First-principles data

## ScCrIr2Sb2 in No. 31
DFT (r2SCAN) results
density of states at the Fermi energy including spin-orbit interaction: 0.58 per eV per atom

## SrAu2Sn2 in No. 139
DFT (r2SCAN) results
density of states at the Fermi energy including spin-orbit interaction: 0.34 per eV per atom